crystal	symmetry	functional	result
CsRb2InI4	P2/m	r2SCAN+rVV10	electron density of states mass 0.82 m_e; effective density of conduction states at 300 K 1.9e+19 per cm³; distance to the next conduction band 0.64 eV; hole mass 4.2 m_e; hole density of states mass 11 m_e; effective density of valence states at 300 K 8.8e+20 per cm³
Ca2ZnN2	C2/m	r2SCAN	electron density of states mass 0.30 m_e; effective density of conduction states at 300 K 4.2e+18 per cm³; distance to the next conduction band 1.93 eV; hole mass 1.4 m_e; hole density of states mass 2.4 m_e; effective density of valence states at 300 K 9.5e+19 per cm³
CsTlCoCl4	P2_1/m	r2SCAN+U+rVV10	electron density of states mass 13 m_e; effective density of conduction states at 300 K 1.2e+21 per cm³; distance to the next conduction band of its spin 0.00 eV; hole mass 1.9 m_e; hole density of states mass 2.1 m_e; effective density of valence states at 300 K 7.5e+19 per cm³
MoH2Br8	C2/m	r2SCAN+rVV10	electron density of states mass 2.4 m_e; effective density of conduction states at 300 K 9.3e+19 per cm³; distance to the next conduction band 0.19 eV; hole mass 2.6 m_e; hole density of states mass 4.8 m_e; effective density of valence states at 300 K 2.7e+20 per cm³
LiGe3P3	Pmc21	r2SCAN	electron density of states mass 0.35 m_e; effective density of conduction states at 300 K 5.2e+18 per cm³; distance to the next conduction band 0.44 eV; hole mass 0.49 m_e; hole density of states mass 0.58 m_e; effective density of valence states at 300 K 1.1e+19 per cm³
KBiVBr6	P-31c	r2SCAN+U+rVV10	electron density of states mass 4.0 m_e; effective density of conduction states at 300 K 2e+20 per cm³; distance to the next conduction band of its spin 0.00 eV; distance to the conduction bottom of the other spin 0.04 eV; hole mass 11 m_e; hole density of states mass 5.0 m_e
KAtF2	R-3m	r2SCAN	electron density of states mass 0.87 m_e; effective density of conduction states at 300 K 2e+19 per cm³; distance to the next conduction band 3.04 eV; hole mass 1.8 m_e; hole density of states mass 4.3 m_e; effective density of valence states at 300 K 2.3e+20 per cm³
NaBaBi	P-62m	r2SCAN+rVV10	electron density of states mass 0.12 m_e; effective density of conduction states at 300 K 1.1e+18 per cm³; distance to the next conduction band 0.15 eV; hole mass 0.31 m_e; hole density of states mass 0.42 m_e; effective density of valence states at 300 K 6.9e+18 per cm³